Simulation summary

- orthorhombic FeRhB (iron rhodium boride) (Cmcm): DFT-r2SCAN cell volume per atom 10 A^3/atom
- monoclinic intermetallic Pd3Cu2Au10 (Cm): DFT-r2SCAN crystallographic density Dx 16.44 g/cc, decomposition energy ΔEd (compound minus competing phases) 31 meV/atom, atomisation energy per atom 3.65 eV per atom, total DOS at the Fermi energy 0.29 per eV per atom